First-principles data

formula & symmetry & system & method & remark & result \\
\hline
rhombohedral alite (Ca$_3$SiO$_5$) & - & missing calcium atom, site 9b, x/a = 0.17, y/b = 0.83, z/c = 0.78 & r2SCAN with HSE06 band edges & The perfect crystal gains by a distortion that a defect or a carrier set off in another calculation, so it is probably unstable at 0 K, and these numbers are for the undistorted form & zero-phonon line energy E$_{ZPL}$ for capture of an electron by the defect with charge -1 3.36 eV; Franck-Condon shift d$_{FC}$ for capture of an electron by a center of charge -1 1.32 eV; average phonon energy ⟨ħω⟩ for electron trapping at a defect of charge -1 54 meV; Huang–Rhys factor S (lower bound, electron capture, q = -1) 24.4; classical activation energy for non-radiative electron capture by a centre of charge -1 0.78 eV; PL peak position for radiative electron capture by the -1 charge state 2.03 eV \\
Hg$_2$P$_2$Se$_6$ & No. 15 & iodine atom occupying a selenium lattice site, frac. coords [0.21, 0.11, 0.16], Wyckoff symbol 8f & r2SCAN+rVV10 with HSE06 band edges & further charges may be stable & zero-phonon energy for hole capture at a centre of charge -1 1.23 eV; Franck–Condon relaxation energy on hole trapping by the -1 charge state 0.56 eV; mean phonon energy of the q → q + 1 hole-capture transition with q = -1 15 meV; lower bound to the Huang-Rhys S factor for hole capture at a centre in charge state -1 37.4; classical NMP hole-capture barrier (initial charge state -1) 0.20 eV; E$_{em}$ (radiative h⁺ capture, initial charge -1) 0.67 eV \\
tetragonal double perovskite Sr$_2$GaSbO$_6$ & - & silicon atom occupying an antimony lattice site & r2SCAN with HSE06 band edges & further charges may be stable & zero-phonon line energy E$_{ZPL}$ for capture of an electron by the defect with charge 0 1.84 eV; Franck-Condon shift d$_{FC}$ for capture of an electron by a center of charge 0 1.27 eV; average phonon energy ⟨ħω⟩ for electron trapping at a defect of charge 0 56 meV; Huang–Rhys factor S (lower bound, electron capture, q = 0) 22.7; classical activation energy for non-radiative electron capture by a centre of charge 0 0.06 eV \\
double perovskite Sr2MgUO6 & - & nitrogen substituting for oxygen (N_{O}), reduced coordinates (0.18, 0.21, 0.46), position 4e & r2SCAN with HSE06 band edges & further charges may be stable & zero-phonon line energy E$_{ZPL}$ for capture of an electron by the defect with charge 0 2.11 eV; Franck-Condon shift d$_{FC}$ for capture of an electron by a center of charge 0 0.68 eV; average phonon energy ⟨ħω⟩ for electron trapping at a defect of charge 0 70 meV; Huang–Rhys factor S (lower bound, electron capture, q = 0) 9.7; classical activation energy for non-radiative electron capture by a centre of charge 0 0.76 eV; PL peak position for radiative electron capture by the 0 charge state 1.44 eV \\
strontium vanadium oxide SrV$_2$O$_6$ & No. 12 & missing oxygen atom, 4i site at (0.02, 0, 0.68) & r2SCAN with HSE06 band edges & further charges may be stable; The perfect crystal gains by a distortion that a defect or a carrier set off in another calculation, so it is probably unstable at 0 K, and these numbers are for the undistorted form & zero-phonon energy for hole capture at a centre of charge +1 2.16 eV; Franck–Condon relaxation energy on hole trapping by the +1 charge state 0.70 eV; mean phonon energy of the q → q + 1 hole-capture transition with q = +1 92 meV; classical NMP hole-capture barrier (initial charge state +1) 0.76 eV; E$_{em}$ (radiative h⁺ capture, initial charge +1) 1.46 eV; full width at half maximum of the emission band at 300 K for hole capture at charge +1 0.62 eV \\
ordered BaSe$_{0.25}$S$_{0.75}$ & No. 65 & missing barium atom, 4j site at (0, 0.25, 0.5) & r2SCAN+rVV10 with HSE06 band edges & further charges may be stable & zero-phonon line energy E$_{ZPL}$ for capture of an electron by the defect with charge -1 1.93 eV; Franck-Condon shift d$_{FC}$ for capture of an electron by a center of charge -1 0.43 eV; average phonon energy ⟨ħω⟩ for electron trapping at a defect of charge -1 19 meV; Huang–Rhys factor S (lower bound, electron capture, q = -1) 22.7; classical activation energy for non-radiative electron capture by a centre of charge -1 1.30 eV; PL peak position for radiative electron capture by the -1 charge state 1.50 eV \\
CdGa4P4S & R3m & O on P's site, site 3a at 0 0 0.05 & r2SCAN with HSE06 band edges & - & zero-phonon energy for hole capture at a centre of charge 0 1.28 eV; Franck–Condon relaxation energy on hole trapping by the 0 charge state 0.19 eV; mean phonon energy of the q → q + 1 hole-capture transition with q = 0 36 meV; lower bound to the Huang-Rhys S factor for hole capture at a centre in charge state 0 5.4; classical NMP hole-capture barrier (initial charge state 0) 1.52 eV; E$_{em}$ (radiative h⁺ capture, initial charge 0) 1.08 eV \\
Ba$_2$GeTe$_2$Se$_2$ & No. 11 & nitrogen atom occupying a selenium lattice site & r2SCAN+rVV10 with HSE06 band edges & further charges may be stable & zero-phonon line energy E$_{ZPL}$ for capture of an electron by the defect with charge 0 1.13 eV; Franck-Condon shift d$_{FC}$ for capture of an electron by a center of charge 0 0.69 eV; average phonon energy ⟨ħω⟩ for electron trapping at a defect of charge 0 22 meV; Huang–Rhys factor S (lower bound, electron capture, q = 0) 31.8; classical activation energy for non-radiative electron capture by a centre of charge 0 0.07 eV \\